Calculated properties

formula & space group & case & method & result \\
\hline
geikielite (MgTiO3) & R-3 & -1% uniaxial strain along [11-20] & PBEsol & strain energy 0.885 meV atom⁻¹; uniaxial tensile stress (negative in compression) -2.485 GPa \\
ordered Hg$_{0.4}$Zn$_{0.6}$S$_{0.8}$Se$_{0.2}$ & Imm2 & shear strain of +1.5% between the [100] and [010] directions & PET-OMAD-S (machine-learned potential) & strain energy 0.250 meV atom⁻¹; σ$_{shear}$ 0.229 GPa \\
CdZnSe2 & R3m & -1% biaxial strain in the (0001) plane & Stillinger-Weber (force field) & strain energy 2.058 meV atom⁻¹; ⟨σ$_{∥}$⟩ (tension positive) -1.327 GPa \\
ordered MoS$_{1.5}$Se$_{0.5}$ & - & freestanding sheet, both in-plane lattice constants changed by -2.4% & GFN1-xTB (tight binding) & strain energy 12.27 meV atom⁻¹; average in-plane stress (tensile positive) -2.728 N/m \\
Pb$_{3}$ZrTi$_{2}$O$_{9}$ & Pmm2 & biaxial ε$_{∥}$ = +1.6%, (001) plane & PBE & strain energy 2.134 meV atom⁻¹; ⟨σ$_{∥}$⟩ (tension positive) 1.453 GPa \\
BiAsSe$_{2}$Te & - & freestanding sheet, both in-plane lattice constants changed by +2% & PET-OMAD-S (machine-learned potential) & strain energy 4.704 meV atom⁻¹; average in-plane stress (tensile positive) 1.298 N/m \\
ScBi$_{2}$TiO$_{6}$ & R3 & biaxial ε$_{∥}$ = -1.5%, (0001) plane & PBE & strain energy 5.005 meV atom⁻¹; ⟨σ$_{∥}$⟩ (tension positive) -3.559 GPa \\
BaPbSn$_{2}$O$_{6}$ & I$\bar{4}$2m & (001)-plane biaxial strain: +3%, cell clamped out of plane & SevenNet-0 (machine-learned potential) & strain energy 24.87 meV atom⁻¹; ⟨σ$_{∥}$⟩ (tension positive) 8.506 GPa \\